When Al5 As2 P2 Sb1 (space group R3m) (pressurized to 1.5 GPa) is calculated with PBEsol, the V/N is 22.5 Å^3/atom.
We ran HSE06 on yttrium oxytelluride (space group I4/mmm) (pressurized to 10 GPa) and found that its V/N is 17.3 Å^3/atom.